{"compound": "NH2/NH-terminated β-Si3N4(0001) (6.0 and 6.0 nm⁻², respectively)", "system": "reaction N-AlMeCl* + N2H4 → N-AlCl(NHNH2)* + CH4 (co-reactant's ligand exchange; following N-H* + AlMe2Cl → N-AlMeCl* + CH4; the grafted Al is bonded to one N and two NH2 of the surface), periodic cell with a 1.50 nm² cross section", "method": "r2SCAN+rVV10", "remark": "this method missed its lab check on barriers", "ΔE‡ relative to the adsorbed reactants [eV]": 1.35, "TS energy relative to isolated reactants [eV]": 0.76, "reverse barrier height measured from the adsorbed product state [eV]": 1.67}
{"compound": "GaN(10-10) with NH2 and H coadsorbed one per site on all first-layer Ga and N atoms respectively", "system": "band of the bend of NH bonded to three Ga (2 modes per cell) at the reacting site after the step N-H* + SiMe3(NMe2) → N-SiMe3* + HNMe2, lateral cell size 1.0 nm²", "method": "DFT-PBEsol", "remark": "another conformer than in r2SCAN+rVV10; the product may have lower forms", "intensity-weighted average harmonic wavenumber [cm^-1]": 961}
{"compound": "monoclinic Ga2O3", "system": "substitutional Fe on the Ga site next to substitutional Li on the Ga site, most favourable atomic arrangement for each defect charge", "method": "DFT-HSE06", "remark": "the supercell may bias an open shell's anisotropy; not checked against measurements", "ΔEf (q = -2, EF = E_VBM) at a hydrostatic volume change ΔV/V0 = -1.5% [meV]": 89, "ΔEf (q = -2, EF = E_VBM) at a hydrostatic volume change ΔV/V0 = +1.5% [meV]": -100, "strain-induced shift in formation energy under -2% in-plane biaxial strain on (001), q = -2, EF = E_VBM [meV]": 112, "strain-induced shift in formation energy under +2% in-plane biaxial strain on (001), q = -2, EF = E_VBM [meV]": -399, "change in defect formation energy at -1% strain under uniaxial stress along [100], charge state -2, Fermi level at the VBM [meV]": 17, "change in defect formation energy at +1% strain under uniaxial stress along [100], charge state -2, Fermi level at the VBM [meV]": -25}
{"compound": "hydrogen-passivated Si(100)-2×1 surface with a single H on every dimer atom", "system": "reacted NO (inserted into a surface Si-Si bond), θ = 0.85 nm⁻²", "method": "r2SCAN on r2SCAN+rVV10 geometries", "remark": "other products may be lower", "adsorbate-induced VL shift vs. the surface before adsorption [eV]": 0.36}
{"compound": "the aqueous equilibrium [Co(C2HO4)(H2O)5]²⁺ ⇌ [Co(C2O4)(H2O)4]⁺ + H2O + H⁺", "system": "ligand, in any protonation state: oxalate", "method": "LC-ωPBE-D3(BJ)/SMD//B3LYP-D4 with no outer waters and a literature proton hydration energy", "remark": "the same calculation in ωB97M-V/SMD missed its lab check; the method's mean absolute error on like measurements is 4.1 log units", "−log₁₀ Ka (T = 25 °C)": -11.6}
{"compound": "near-interface Ga dangling bond backed by three N, Al2O3 on Al0.25Ga0.75N(0001)", "system": "0.9 Å into the Al0.25Ga0.75N from interface 1, the Ga face, (0001), of Al0.25Ga0.75N against Al2O3, total charge 0, reaction: Ga-H + NH3 → Ga-NH2 + H2", "method": "HISS", "remark": "one path at one site in one model; an end point may not be fully relaxed; not checked against measurements", "energy of the activated complex (ref. charge-neutral passivated site alone and free NH3) [eV]": 2.05, "energy of the final state with respect to the neutral passivated site alone and a free NH3 molecule [eV]": 1.35}
{"compound": "InSb (space group F-43m) doped with 9.0×10²⁰ cm⁻³ Be occupying 6.25% of the In sublattice", "system": "non-SOC calculation, ordered array of charge-neutral dopants, undoped r2SCAN+rVV10 cell parameters", "method": "DFT-r2SCAN", "remark": "the same calculation in HSE06 missed its lab check", "theoretical change in Eg on adding as many holes to the undoped host in jellium [eV]": 0.008, "optical bandgap increase of the undoped host with as many holes in a homogeneous neutralizing background [eV]": 0.621, "hole optical effective mass (undoped host, same hole concentration, jellium background) [m_0]": 0.404, "unscreened plasma energy of the undoped host at the same hole concentration with a jellium background [eV]": 1.75}
{"compound": "In dangling bond (backed by two As and two O) with added Cl near the interface of Al2O3 on In-terminated InAs(001)", "system": "1.0 Å inside InAs from interface 1, the cation-terminated top InAs (001) surface capped by Al2O3", "method": "HISS", "remark": "one site in one model; the site was built around H, so may be tight; a lower structure may be missing; the passivant also bonds to other atoms; includes a wider rearrangement of the stack; not checked against measurements", "energy of reaction for passivation, with the atomic chemical potential fixed by Cl2 molecules and EF at the centre of the InAs band gap (negative if energy is released) [eV]": 0.31, "passivation energy ΔE_pass with HCl as precursor and 1/2 H2 as by-product (negative = exothermic), EF at midgap of InAs [eV]": 1.33}
{"compound": "monolayer SnSSe on monolayer SnS2, Se-Sn-S from the bottom, in the stacking halfway between AbC AbC and AbC BcA", "system": "stacking sequence read from the bottom up, capital letters denote anions, lattice-matched by strain", "method": "HSE06-D3(BJ) on r2SCAN+rVV10 geometries", "remark": "not checked against measurements", "electrostatic potential step Δφ across the slab (vacuum above minus below) [mV]": -300.6}
{"compound": "α-cristobalite SiO2(101) with 4.9 single silanols per nm²", "system": "band of the Mo-O stretch of O bonded to Mo and Si (mixed with the Si-O stretch of O bonded to Mo and Si; one mode per cell) at the reacting site before the step O-MoCl4* + SiH4 → O-MoHCl3* + SiH3Cl (earlier: MoCl5 binds at O-H and loses Cl as HCl), 1.6 nm² cell", "method": "rev-vdW-DF2", "remark": "such values missed their lab check in r2SCAN+rVV10", "harmonic vibrational wavenumber ν̃ [cm^-1]": 928}
{"compound": "amorphous Ga-Zn mixed oxide with a molar Ga-to-Zn ratio of 5:1", "system": "O atom (bonded to 2 Ga and 1 Zn; 2.66 Å from the defect) at an O vacancy holding one H (charge -1; as H on metal; the missing O was bonded to 3 Ga; nearest metals Ga at 1.9 Å, Ga at 2.0 Å, Ga at 2.5 Å, Ga at 2.9 Å and Zn at 3.0 Å)", "method": "DFT-r2SCAN", "remark": "such values missed their lab check; a learned potential made the glass; metals trap two of the electrons; includes a lasting rearrangement of the glass", "¹⁷O C_Q [MHz]": 4.53, "asymmetry parameter η of the electric field gradient tensor": 0.39}
{"compound": "Al3Hf", "space_group": "I4/mmm", "system": "free-standing 0.97 nm diameter [110] nanowire, D022 structure, 24 atoms per repeat, as Al18Hf6", "method": "PBEsol + non-self-consistent spin-orbit coupling on rescaled r2SCAN geometries", "density of states at the Fermi level [states/(eV atom)]": 0.616}